DFT results

crystal & symmetry & functional & result \\
\hline
Pd₂Ni₂Zr₂HfAs₄ & Pm & r²SCAN & formation energy -0.9 eV/atom \\
GaIrSc₂ & P4/mmm & r²SCAN & interband ε2 (0.5 eV) 15; interband ε2 (0.75 eV) 40; interband ε2 (1 eV) 51; interband ε2 (1.25 eV) 33; interband ε2 (1.5 eV) 26; interband ε2 (2 eV) 20 \\
SnPdPr & Pnma & r²SCAN & electrons per atom (filled shells, Sn 5p) 2.9; band centre from the Fermi level (filled shells, Sn 5p) -2.25 eV \\
strontium orthoplumbate (Sr₂PbO₄) & Pbam & r2SCAN shifted to the HSE06 gap & refractive index at long wavelengths 2.04; electronic permittivity 4.16; refractive index at 589 nm 2.13; birefringence at long wavelengths 0.043; birefringence at 589 nm 0.051; Abbe number 13 \\